Computed values

When the etch step (*Ge)2(*GeI)GeI + HI(g) → (*Ge)(*GeI)GeI2 + *GeH (HI breaking the Ge-Ge back bond) on Ge(100)-(2×1), with one I on each dimer atom (1.28 nm² cell) is calculated with r2SCAN+rVV10, the length of the new Ge-I bond in the product is 2.57 Å and the length of the new Ge-H bond in the product is 1.55 Å.